Computed values

formula & space group & functional & calculated direct QP gap (G₀W₀+SOC) [eV] & calculated difference between the direct and fundamental band gaps (G0W0+SOC) [eV] \\
\hline
ZnAl$_6$As$_4$Se$_4$ & Pm & G₀W₀@r2SCAN (with r2SCAN's spin-orbit coupling added) & 2.90 & 0.00 \\
Cs4ZnSe3 & P213 & G₀W₀@r2SCAN (with r2SCAN's spin-orbit coupling added) & 4.01 & 0.05 \\
LaScCCl$_2$ & P2$_1$/m & G₀W₀@r2SCAN (with r2SCAN's spin-orbit coupling added) & 1.80 & 0.02 \\
Zn2As2O7 & C2/c & G₀W₀@r2SCAN (with r2SCAN's spin-orbit coupling added) & 5.22 & 0.14 \\
Na$_3$BiO$_3$ & I$\bar{4}$3m & G₀W₀@r2SCAN (with r2SCAN's spin-orbit coupling added) & 4.92 & 0.06 \\
dimorphite (As$_4$S$_3$) & Pnma & G₀W₀@r2SCAN (with r2SCAN's spin-orbit coupling added) & 3.25 & 0.00 \\
CdGa2SnN4 & I-4 & G₀W₀@r2SCAN (with r2SCAN's spin-orbit coupling added) & 1.41 & 0.00 \\
Ca$_3$Zr$_2$O$_7$ & Cmc2$_1$ & G₀W₀@r2SCAN (with r2SCAN's spin-orbit coupling added) & 6.45 & 0.11 \\
GaSi4C4N & C2 & G₀W₀@r2SCAN (with r2SCAN's spin-orbit coupling added) & 2.80 & 0.00 \\